First-principles data

rubidium hexabromotellurate (Fm$\bar{3}$m, No. 225), on the lattice of Rb2TeCl6; PBE (remark: without LO-TO splitting); highest zone-center phonon: 205 cm⁻¹
ordered AlP$_{0.25}$Sb$_{0.5}$As$_{0.25}$ (Pmm2, No. 25), at 8 GPa; PBEsol (remark: without LO-TO splitting); highest zone-center phonon: 446 cm⁻¹
Ni2NCl (P-4m2); PBEsol (remark: without LO-TO splitting); highest zone-center phonon: 729 cm⁻¹
AgAl (P$\bar{6}$m2, No. 187), +1.6% uniaxial strain along [0001]; SevenNet-0 (machine-learned potential) (remark: without LO-TO splitting); highest zone-center phonon: 233 cm⁻¹
Al$_3$P$_2$As (P3m1, No. 156), on the lattice of Ga3P2As; GFN1-xTB (tight binding) (remark: without LO-TO splitting); highest zone-center phonon: 372 cm⁻¹
LaCu$_2$ (P6/mmm, No. 191), at 1 GPa; PBEsol (remark: without LO-TO splitting); highest zone-center phonon: 214 cm⁻¹
ordered PbS$_{0.5}$Se$_{0.5}$ (R$\bar{3}$m, No. 166), +1.5% biaxial strain in the (0001) plane; PBE (remark: without LO-TO splitting); highest zone-center phonon: 177 cm⁻¹
Ba3C (P63/mcm); MACE-MPA-0 (machine-learned potential) (remark: without LO-TO splitting); highest zone-center phonon: 323 cm⁻¹
VW (Cmmm, No. 65); SevenNet-l3i5 (machine-learned potential) (remark: without LO-TO splitting); highest zone-center phonon: 237 cm⁻¹
KH$_2$PO$_3$Se (Cm, No. 8); SevenNet-l3i5+D3(BJ) (machine-learned potential) (remark: without LO-TO splitting); highest zone-center phonon: 2503 cm⁻¹
ordered HgS$_{0.5}$Se$_{0.5}$ (P3m1, No. 156); PET-MAD-S 1.6 (machine-learned potential) (remark: without LO-TO splitting); highest zone-center phonon: 262 cm⁻¹
ordered W$_{0.5}$Mo$_{0.5}$SSe (P$\bar{6}$m2, No. 187), +3% biaxial strain in the (0001) plane, other dimensions held; PBE+D3(BJ) (remark: without LO-TO splitting); highest zone-center phonon: 438 cm⁻¹